DFT results

r²SCAN gives KAcCu2H6 (C2/c) an avg. Bader charge (K) of 0.80 e, an avg. Bader charge (Ac) of 2.02 e, an avg. Bader charge (Cu) of 0.08 e and an avg. Bader charge (H) of -0.50 e.
r²SCAN gives Fe4ZnAl5 (Pmmm) an avg. Bader charge (Fe) of -1.48 e, an avg. Bader charge (Zn) of -0.75 e and an avg. Bader charge (Al) of 1.34 e.
r²SCAN predicts that Fe3Rh13 (Amm2) has an avg. Bader charge (Fe) of 0.72 e and an avg. Bader charge (Rh) of -0.17 e.
r²SCAN predicts that Pt2RhSi (Fmmm) has an avg. Bader charge (Pt) of -0.57 e, an avg. Bader charge (Rh) of -0.28 e and an avg. Bader charge (Si) of 1.41 e.
r²SCAN+U gives Ca2NiO4 (I4/mmm) an avg. Bader charge (Ca) of 1.59 e, an avg. Bader charge (Ni) of 1.53 e and an avg. Bader charge (O) of -1.18 e.
r²SCAN+U predicts that SrCaCuF6 (C2/c) has an avg. Bader charge (Sr) of 1.75 e, an avg. Bader charge (Ca) of 1.67 e, an avg. Bader charge (Cu) of 1.45 e and an avg. Bader charge (F) of -0.81 e.
r²SCAN predicts that Y2Fe3B6 (Cmmm) has an avg. Bader charge (Y) of 1.78 e, an avg. Bader charge (Fe) of 0.15 e and an avg. Bader charge (B) of -0.67 e.
r²SCAN+rVV10 predicts that Laves phase CsBi2 has an avg. Bader charge (Cs) of 0.66 e and an avg. Bader charge (Bi) of -0.33 e.
r²SCAN+rVV10 predicts that C13H17Cl2NO (P21) has an avg. Bader charge (C) of 0.11 e, an avg. Bader charge (H) of 0.11 e, an avg. Bader charge (O) of -1.20 e, an avg. Bader charge (N) of -1.10 e and an avg. Bader charge (Cl) of -0.50 e.
r²SCAN gives LaEuPd4P4 (P4/mmm) an avg. Bader charge (La) of 1.61 e, an avg. Bader charge (Eu) of 1.43 e, an avg. Bader charge (Pd) of -0.24 e and an avg. Bader charge (P) of -0.52 e.
r²SCAN gives LiBi3S5 (C2/m) an avg. Bader charge (Li) of 0.91 e, an avg. Bader charge (Bi) of 1.36 e and an avg. Bader charge (S) of -1.00 e.
r²SCAN gives Mg6IrIn2 (Immm) an avg. Bader charge (Mg) of 1.41 e, an avg. Bader charge (Ir) of -4.09 e and an avg. Bader charge (In) of -2.18 e.
r²SCAN+rVV10 gives Rb4Ac3ScS8 (R-3m) an avg. Bader charge (Rb) of 0.80 e, an avg. Bader charge (Sc) of 1.92 e, an avg. Bader charge (Ac) of 2.05 e and an avg. Bader charge (S) of -1.41 e.
r²SCAN predicts that Y4AgAl12 (Im-3m) has an avg. Bader charge (Y) of 1.39 e, an avg. Bader charge (Ag) of -2.06 e and an avg. Bader charge (Al) of -0.29 e.
r²SCAN predicts that CrNiPt (Imm2) has an avg. Bader charge (Cr) of 0.95 e, an avg. Bader charge (Ni) of -0.05 e and an avg. Bader charge (Pt) of -0.90 e.
r²SCAN+rVV10 predicts that Ag3InCl7 (Cm) has an avg. Bader charge (Ag) of 0.72 e, an avg. Bader charge (In) of 1.72 e and an avg. Bader charge (Cl) of -0.56 e.
r²SCAN gives Pt4ZnAl3 (I4/mmm) an avg. Bader charge (Pt) of -1.74 e, an avg. Bader charge (Zn) of 0.56 e and an avg. Bader charge (Al) of 2.13 e.
r²SCAN gives MgScGaO4 (Imma) an avg. Bader charge (Mg) of 1.75 e, an avg. Bader charge (Sc) of 2.08 e, an avg. Bader charge (Ga) of 1.94 e and an avg. Bader charge (O) of -1.44 e.
r²SCAN gives KTlF2 (P21/m) an avg. Bader charge (K) of 0.88 e, an avg. Bader charge (Tl) of 0.80 e and an avg. Bader charge (F) of -0.84 e.
r²SCAN predicts that Ba2Ta15O32 (R-3) has an avg. Bader charge (Ba) of 1.70 e, an avg. Bader charge (Ta) of 2.51 e and an avg. Bader charge (O) of -1.28 e.
r²SCAN+U gives Ca2LaFe3O8 (Pmc21) an avg. Bader charge (Ca) of 1.59 e, an avg. Bader charge (La) of 2.15 e, an avg. Bader charge (Fe) of 1.84 e and an avg. Bader charge (O) of -1.36 e.
r²SCAN gives KH3As4O12 (P1) an avg. Bader charge (K) of 0.91 e, an avg. Bader charge (H) of 0.64 e, an avg. Bader charge (As) of 2.87 e and an avg. Bader charge (O) of -1.19 e.
r²SCAN gives RaMgSi (P4/nmm) an avg. Bader charge (Ra) of 1.15 e, an avg. Bader charge (Mg) of 1.48 e and an avg. Bader charge (Si) of -2.63 e.
r²SCAN+rVV10 gives K4LiCe3Se8 (R-3m) an avg. Bader charge (K) of 0.80 e, an avg. Bader charge (Li) of 0.91 e, an avg. Bader charge (Ce) of 1.86 e and an avg. Bader charge (Se) of -1.21 e.